Computed values

With hybrid DFT (HSE06), we obtain for a Si dangling bond (backed by three Si, a centre of the Pb family) near the interface of SiO2 on Si0.75Ge0.25(110) pseudomorphic to Si (0.7 Å into the Si0.75Ge0.25 from interface 2, total charge 0, reaction: Si• + H2O → Si-OH + H) (remark: one path at one site in one model; the bonds that change differ from those named; the released atom ends up bonded, not free; the products have a lower arrangement; not checked against measurements) a FS energy referenced to the separated reactants, neutral dangling bond and gas-phase H2O of 0.70 eV.